First-principles data

Formula & Space group & Case & Theory & Remark & Calculated bandgap [eV] & measured \\
\hline
rhombohedral NbKO$_3$ & R3m, rhombohedral & +1.5% shear strain between [11-20] and [1-100] & GGA-PBEsol & - & 2.10 & - \\
C$_8$H$_{32}$B$_6$CrO$_2$ & P2$_1$/c, monoclinic & at 1.5 GPa & TASK & not the ground state; doubtful: the cells may be in different spin or electronic states, so their differences needn't come from the stated change & 1.36 & - \\
Sc$_3$Sb$_2$Bi & P6$_3$/mmc, hexagonal & - & HSE06 hybrid DFT & - & 0.00 & - \\
HgBe3S3Te & P3m1 & - & HSE06 hybrid DFT & - & 1.33 & - \\
GaHgCdCuTe$_4$ & I-4, tetragonal & - & evGW0@r²SCAN & - & 0.84 & - \\
In$_2$CN$_2$O$_2$ & P-3m1, trigonal & - & r²SCAN0 & - & 4.40 & - \\
GaIn$_7$Te$_3$Se$_5$ & P3m1, trigonal & at 4.5 GPa & r²SCAN+D3(BJ) & - & 0.55 & - \\
W2SSeTe2 & P3m1 & - & HSE06 hybrid DFT & - & 0.59 & - \\
Bi$_2$InSe$_4$ & R-3m, rhombohedral & - & vdW-DF3-opt1 & - & 0.00 & - \\
Ce2N2Cl5 & Cmmm & at 3 GPa & HSE06 hybrid DFT & - & 0.00 & - \\
Sr$_5$Se$_2$S$_2$Te & Immm, orthorhombic & - & M05 & - & 3.99 & - \\
CdSc2S4 & R-3m & - & HSE06+D3 & - & 2.97 & CdSc2S4 (spinel, Fd-3m): optical gap = 2.3 eV (optical absorption) \\
ZnHgPbSe$_3$ & P3m1, trigonal & - & GLLB-SC & - & 1.30 & - \\
NdKSe$_2$ & R-3m, rhombohedral & - & r2SCAN meta-GGA & not the ground state; doubtful: the cell isn't fully relaxed & 1.46 & - \\
SnGaYSi & P4/mmm, tetragonal & +3% biaxial strain in the (110) plane & HISS & - & 0.00 & - \\
C$_5$H$_5$BO$_4$ & P2$_1$/c, monoclinic & -1.2% biaxial strain in the (001) plane & r²SCAN+D3(BJ) & - & 2.65 & - \\